## CoInTeO₆ in P312, trigonal, at 300 K
r2SCAN+U results
a-axis lattice thermal conductivity of a single 100 nm grain: 11 W/(m·K)
lattice thermal conductivity along the b axis within a single 100 nm grain: 11 W/(m·K)
single-grain lattice thermal conductivity κ_l (c axis, 100 nm grain): 9.3 W/(m·K)

## zinc tantalate in Imm2, orthorhombic
r²SCAN results
highest infrared-active longitudinal optical mode frequency: 953 cm-1